Calculated properties

Mn2NBr (P4/mmm) was studied in r2SCAN+rVV10, where its density equals 4.89 g cm⁻³, its ΔE vs. competing phases equals 366 meV per atom and its crystal binding energy relative to isolated atoms equals 3.79 eV atom⁻¹. Within DFT-PBE, Li2Be5H12 (C2) is found to have an E_form of -0.12 eV atom⁻¹. Within DFT-r2SCAN, SrMg2Pd (Cmcm) is found to have an E_form of -0.45 eV atom⁻¹. Within DFT-PBE, TlSmS2 (R-3m) (remark: 4f moments left out) is found to have a magnetic moment per atom of 0.00 μ_B/atom. BaAg2 (P6/mmm) was studied in DFT-r2SCAN, where its magnetic moment per atom equals 0.00 μ_B/atom. Fe2OF3 (C2/m) was studied in r2SCAN+U, where its max. atomic moment equals 3.92 Bohr magnetons, its magnetic polarization J equals 0.17 T and its min(E_non-FM) − EFM equals -123 meV per magnetic atom. Within r2SCAN+U, CsFeSnF6 (F-43m) is found to have a density of 4.22 g cm⁻³ and a ΔE vs. competing phases of 146 meV per atom. LiCaAlP2 (Cmc2_1) was studied in DFT-HSE06, where its calculated minimum direct band gap equals 1.77 eV and its density equals 2.39 g cm⁻³. Mn3F8 (P-1) was studied in r2SCAN+U fit to orders, mean field, where its TC^MFA (total-energy mapping) equals 189 K. ordered Cs0.2K0.8I (Pmma) was studied in DFT-r2SCAN, where its atomic volume equals 56.1 Å³ per atom. MnFeGe4 (Cm) was studied in DFT-r2SCAN, where its atomic volume equals 15.5 Å³ per atom. Within DFT-r2SCAN, LiMo2O4 (P21/c) is found to have a max. atomic moment of 0.81 Bohr magnetons, a magnetic polarization J of 0.00 T, a magnitude of the spin polarization at the Fermi level of 0.0 % and a min(E_non-FM) − EFM of -43 meV per magnetic atom. Within DFT-r2SCAN, Mn2Co5Sb (P4/mmm) is found to have an E_form of -0.10 eV atom⁻¹. CdB2Te4 (I-4) was studied in HSEsol, where its calculated band-gap energy equals 2.01 eV. Within DFT-r2SCAN, Th2NiC3 (Immm) is found to have a magnetic moment per atom of 0.00 μ_B/atom. LaCrMoO6 (C2/m) was studied in r2SCAN+U, where its calculated band-gap energy equals 2.00 eV.